Si–O bond cleavage in Si(OSiH3)F2-OSiH3 (a cluster model of SiO2) by HF2⁻ in aqueous solution, associative path, 1 extra explicit water, 1 M etchant / LC-ωPBE-D3(BJ)/SMD//B3LYP-D4 (remark: this method missed its lab check; with so few waters the barrier may be far off) / Gibbs energy barrier at 25 °C (largest rise from the reactants or any minimum reached first): 46.5 kJ/mol / log10 of the Eyring rate per bond in s⁻¹ (25 °C, 1 mol/L of etchant): 4.6
c-Ge (Fd-3m) at a substitutional O doping level of 6.8×10²⁰ cm⁻³ (atomic fraction 1.56%), periodic array of neutral dopants, at the undoped r2SCAN lattice, site symmetry mm2, no spin-orbit coupling, conduction band edge taken at L / LAK on r2SCAN geometries (remark: not checked against measurements; another form is close in energy, and other methods may prefer it) / shift on doping of the lowest level into which the conduction band edge splits: -0.149 eV / spectral weight of the lowest level into which the conduction band edge splits: 18 % / shift on doping of the second-lowest level into which the conduction band edge splits: 0.062 eV / spectral weight of the second-lowest level into which the conduction band edge splits: 34 % / shift on doping of the third-lowest level into which the conduction band edge splits: 0.158 eV / spectral weight of the third-lowest level into which the conduction band edge splits: 31 %